Computed values

Calculations on monoclinic Hf2 In3 N3 Ti4 (C2/c, No. 15) with DFT-r2SCAN yield an electronic density of states N(E_F) with SO coupling of 0.47 per eV per atom.

Calculations on trigonal F6 Ir1 La1 (P-31c, No. 163) with DFT-r2SCAN yield an energy separation between the two highest valence bands of 0.00 eV.